DFT results

MgNiPdSn (F-43m, cubic) / r2SCAN / volume: 15.6 Å³ per atom
Pd2Ag5Cd (I4/mmm, tetragonal) / PBE / volume: 17.4 Å³ per atom
RhTaO4 (P-42_1m, tetragonal) / r²SCAN+rVV10 / volume: 11.1 Å³ per atom
Ti2NbSb (P4_2/mmc, tetragonal) / r2SCAN / volume: 18.0 Å³ per atom
PbPdF6 (R-3m, rhombohedral) / r²SCAN+rVV10 / volume: 13.1 Å³ per atom
Ni2MnGa (I4/mmm, tetragonal) / r2SCAN / volume: 12.0 Å³ per atom
Rb2Li2ZrTe4 (P42/mcm) / r2SCAN / volume: 36.6 Å³ per atom
CaLaSb (I4/mmm, tetragonal) / r²SCAN+rVV10 / volume: 31.9 Å³ per atom